Computed values

[GGA-PBEsol] InAlPAs (space group R3m), Ge-for-P substitution (GeP) (next to 1 Al and 3 In), substituted fraction x = 1/8 (remark: doubtful: the moment doesn't fit the electron count, so bands are partly filled on this k-mesh): total spin moment per cell = 0.542 μ_B, largest single-site spin moment (m_max) = 0.084 μ_B
[GGA-PBE] Al2PAs (space group P-4m2), neutral antisite Al on the P sublattice (AlP), supercell size: 32 atoms: mean radial shift ⟨Δr⟩ of the defect's first neighbours (negative if inward) = 0.143 angstrom, maximum atomic displacement in the host lattice = 0.232 angstrom
[SevenNet-0 (machine-learned potential)] Ag6InSn (space group Pmm2), neutral missing Sn atom (VSn), relative to the pure elements, supercell of 32 atoms: energy of formation = -0.23 eV
[WC] BCT-ZnO (remark: doubtful: it includes the strain energy of another functional's geometry): enthalpy of formation = -1.43 eV/atom [experiment: ZnO (P63mc): formation enthalpy -83.17 kcal/mol (powder, 298 K, inactive, BET 0.5 m2/g)]
[GGA-PBE] MgZn3Te4 (space group P-43m), neutral missing Mg atom (VMg), supercell size: 32 atoms: mean radial shift ⟨Δr⟩ of the defect's first neighbours (negative if inward) = -0.244 angstrom, maximum atomic displacement in the host lattice = 0.244 angstrom
[r²SCAN] TiV4Si3(101) (space group I4/mcm), 8.5 Å thick (remark: doubtful: it includes the strain energy of another functional's geometry): surface formation energy = 2.15 J m⁻²
[PET-MAD-S 1.6 (machine-learned potential)] HfTiMo2S4Te4 (space group P3m1) (remark: doubtful: it includes the strain energy of another functional's geometry): enthalpy of formation = -0.81 eV/atom
[SevenNet-l3i5+D3(BJ) (machine-learned potential)] Al4SbPAs2 (space group Pm), neutral missing P atom (VP), relative to the pure elements, supercell of 32 atoms: energy of formation = 3.57 eV
[PET-MAD-S 1.6 (machine-learned potential)] In5Sb2As3 (space group C2): volume per atom = 30.9 Å³ per atom
[r2SCAN+D3(BJ)] BiSb3Te6 (space group P1), I-for-Te substitution (ITe) (site 3 of 6), substituted fraction x = 1/18: substitution energy E_sub = 0.07 eV
[GGA-PBE] TiAl3O6 (space group R3), neutral missing Al atom (VAl) (site 3 of 3), supercell size: 40 atoms: total spin moment per cell = 1 μ_B, largest single-site spin moment (m_max) = 0.430 μ_B
[PET-OMat-S (machine-learned potential)] BaPbH6 (space group R-3m): volume per atom = 14.1 Å³ per atom
[GGA-PBEsol] HgTe (space group P3_221), Sb-for-Te substitution (SbTe), 1-in-12 doping, with +2.25% equibiaxial strain parallel to (0001): lattice parameter a = 4.613 angstrom, lattice constant c = 9.895 angstrom, mean dopant-site bond length (CN = 2) = 2.711 angstrom, volumetric strain based on volume per atom = -0.854 %
[PBE+D3(BJ)] CdZnS2(11-20) (space group R3m), 4.0 Å thick (remark: doubtful: it includes the strain energy of another functional's geometry): surface formation energy = 0.46 J m⁻²
[MS2] ScAlN2 (space group P4/mmm), neutral Sc-on-Al antisite, 32-atom cell, from the pure elements (remark: doubtful: it includes the strain energy of another functional's geometry): energy of formation = -2.08 eV
[PBE0@PBE] MoSeTe (space group P-3m1): calculated E_g (direct) = 2.482 eV
[PBE+D3(BJ)] In2GaP3(100) (space group I-4m2), 10.1 Å thick: electron affinity = 4.19 eV
[RPBE] Hf2CSi (space group Pmn2_1): average DOS within approximately ±0.2 eV of the Fermi level = 0.443 states/eV per atom
[PBE+D3] GaAlO3 (space group R3), neutral missing Ga atom (VGa) (6-fold site), supercell size: 40 atoms: total spin moment per cell = 3 μ_B, largest single-site spin moment (m_max) = 0.183 μ_B
[GGA-PBEsol] CuAl2SiN4 (space group P-6m2), neutral antisite Al on the Si sublattice (AlSi), supercell size: 32 atoms: mean radial shift ⟨Δr⟩ of the defect's first neighbours (negative if inward) = 0.091 angstrom, maximum atomic displacement in the host lattice = 0.109 angstrom
[GGA-PBEsol] Cu4Zn (space group I4/m), (110) surface, 4.1 Å film: average DOS within approximately ±0.2 eV of the Fermi level = 0.326 states/eV per atom
[GGA-PBEsol] NbTaTi2Si4 (space group Pmmm): average DOS within approximately ±0.4 eV of the Fermi level = 0.513 states/eV per atom
[DFT-LDA] CNH6F (space group R3m), nanosheet, layer count 3: calculated band gap = 0.90 eV
[GGA-PBE] Pt2Sn3 (space group P6_3/mmc), Bi-for-Sn substitution (BiSn) (6-fold site), 16.7% Bi substitution (remark: doubtful): average DOS within approximately ±0.4 eV of the Fermi level = 0.390 states/eV per atom
[GGA-PBE] anti-ThCr2Si2-type La2BiO2: enthalpy of formation = -2.72 eV/atom
[DFT-LDA] Si2CGe(010) (space group Cm), 6.8 Å thick (remark: doubtful: it includes the strain energy of another functional's geometry): surface formation energy = 1.31 J m⁻²
[GGA-PBEsol] RuPt(11-20) (space group P-6m2), 6.9 Å thick: surface formation energy = 2.73 J m⁻²
[GGA-PBEsol] HfTa3C4 (space group Pm-3m), P-for-C substitution (PC) (next to 2 Hf and 4 Ta), substituted fraction x = 1/16 (remark: doubtful: it includes the strain energy of another functional's geometry): substitution energy E_sub = 1.67 eV
[r²SCAN] In2Al3P5 (space group Imm2) (remark: doubtful: it includes the strain energy of another functional's geometry): enthalpy of formation = -0.59 eV/atom
[GGA-PBE] ZrTiO4 (space group P21), V substituting for Ti, 1 in 4: lattice parameter a = 5.017 angstrom, cell length b = 5.086 angstrom, lattice constant c = 5.201 angstrom, mean dopant-site bond length (CN = 7) = 2.056 angstrom, volumetric strain based on volume per atom = -0.601 %
[PET-OMAD-S (machine-learned potential)] WSSe (space group P-3m1), neutral missing S atom (VS), relative to the pure elements, supercell of 24 atoms (remark: doubtful: it includes the strain energy of another functional's geometry): energy of formation = 3.47 eV
[GGA-PBEsol] NiAs-type NiS(10-10), 8.8 Å thick: mean nearest-neighbor separation = 2.300 angstrom, film thickness (nucleus to nucleus) = 7.706 angstrom, minimum nearest-neighbour distance = 2.285 angstrom